DFT results

tungsten silicide (I4/mmm), V_Si–He complex, He coordination: 9 Si + 5 W | r2SCAN+rVV10 on rescaled r2SCAN geometries (remark: not checked against measurements) | ZPE-uncorrected E_bind(He_i–vacancy) with attraction taken as positive 3.85 eV | He–vacancy binding energy (relative to interstitial He, positive for attraction, with r2SCAN ZPE correction) 3.90 eV
TiC (Fm-3m), He trapped at a vacancy of Ti, He next to 5 Ti and 14 C, host C displaced off the lattice sites | r2SCAN (remark: not checked against measurements; the lone vacancy reconstructs, with host C displaced off the lattice sites) | ZPE-uncorrected E_bind(He_i–vacancy) with attraction taken as positive 3.26 eV | Eb of interstitial He to the vacancy (with ZPE, Eb > 0 for attraction) 3.29 eV
iridium monosilicide (Pnma), V_Ir–He complex, He coordination: 6 Si + 4 Ir | PBEsol on rescaled r2SCAN geometries (remark: not checked against measurements) | ZPE-uncorrected E_bind(He_i–vacancy) with attraction taken as positive 1.81 eV | He–vacancy binding energy (relative to interstitial He, positive for attraction, with r2SCAN ZPE correction) 1.85 eV